DFT results

Task: estimate the r2SCAN result for Cu2GaBS4 [Ama2].
Answer: formation energy -0.53 eV per atom

Task: estimate the r2SCAN+rVV10 result for Bi4Te4SeS [P2/m].
Answer: formation energy -0.35 eV per atom

Q: What does LDA give for rock-salt AgCl [Fm-3m] (remark: doubtful: it includes the strain energy of another functional's geometry)?
A: The formation energy is -0.47 eV per atom.
In the lab, AgCl (Fm-3m) shows a formation enthalpy of -30.36 kcal/mol, or -0.6583 eV/atom (NaCl type, 298 K).

Task: estimate the r2SCAN result for KTl [P6_3/mmc].
Answer: formation energy -0.14 eV per atom
As measured, KTl (Cmce) has a formation enthalpy of -13.5 kcal/mol (298 K).

Q: What does LDA give for Tl6AsPO8 [P3] (remark: doubtful: it includes the strain energy of another functional's geometry)?
A: The formation energy is -1.38 eV per atom.

Task: estimate the PBEsol result for FeCoPd2Mn2Ni2 [P2/m] (remark: doubtful).
Answer: formation energy 0.06 eV per atom

Q: What does HSE06 give for beta-NaN3 (remark: doubtful)?
A: The formation energy is -0.01 eV per atom.
Experimentally, it has a formation enthalpy of 5.1 kcal/mol.

Task: estimate the r2SCAN+SOC result for CdInSbS [R3m] (remark: doubtful: it includes the strain energy of another functional's geometry).
Answer: formation energy -0.47 eV per atom

Q: What does r2SCAN give for VNbO4 [C2/m]?
A: The formation energy is -2.82 eV per atom.

Task: estimate the PET-OMat-S (machine-learned potential) result for RbNaHg2Br6 [R-3].
Answer: formation energy -1.06 eV per atom

Q: What does HSE06 give for Cs2KHSe2O8 [C2/m]?
A: The formation energy is -1.29 eV per atom.

Task: estimate the r2SCAN+SOC result for MgTaIrZn [F-43m].
Answer: formation energy -0.37 eV per atom

Q: What does LDA give for CaRuRhC2 [I-4m2] (remark: doubtful: it includes the strain energy of another functional's geometry)?
A: The formation energy is 0.10 eV per atom.

Q: What does r2SCAN give for Ta16Cu2Au2Al3Ga [I422]?
A: The formation energy is -0.12 eV per atom.

Q: What does PBEsol give for Fe5PtPd4 [P4/mmm]?
A: The formation energy is -0.06 eV per atom.

Q: What does LDA give for Ga6Te5Se [Cm] (remark: doubtful: it includes the strain energy of another functional's geometry)?
A: The formation energy is -0.32 eV per atom.